## S diffusion along the Σ17 (410)[001] symmetric tilt grain boundary in fcc Cu
RPBE results
remark: the same calculation in r2SCAN missed its lab check
activation energy including any defect formation (along [001]): 0.51 eV
activation energy including any defect formation (along [1-40]): 1.17 eV